Computed values

| formula | system | method | remark | result |
|---|---|---|---|---|
| gas-phase dissociative ionization e⁻ + TiF4(thf) → TiF3(thf) + F⁺ + 2 e⁻ | thf: tetrahydrofuran | B2GP-PLYP-D3(BJ)//ωB97X-D3(BJ) | not checked against measurements | thermochemical threshold energy at 0 K 22.73 eV |
| gas-phase dissociation AlMe(AsH3) → AlMe + AsH3 | - | ωB97M-V//ωB97X-D3(BJ) | not checked against measurements | bond dissociation energy at 0 K 0.07 eV |